DFT results

Crystal, Method, Remark, Binding energy of the free neutral atom to the sheet (positive if bound) [eV]
an adatom of Au on free-standing monolayer WSe2 (2H) under 2% biaxial compression, HSE06, not checked against measurements, 0.40
Pt adatom on freestanding monolayer 1T-ZrS₂, r2SCAN+rVV10, not checked against measurements, 4.98
isolated Pd adatom on an unsupported GaS monolayer, r2SCAN+rVV10, not checked against measurements, 2.29
an adatom of Ni on free-standing monolayer antimonene (buckled honeycomb), rev-vdW-DF2, not checked against measurements, 4.09
I adsorbed on free-standing single-layer 2H-MoSe₂, r2SCAN+rVV10, not checked against measurements, 0.68
"adsorbed Ni atom on suspended monolayer SnS with the puckered, black-phosphorus-like structure", HSE06, the same atoms are lower as another defect; not checked against measurements, 2.30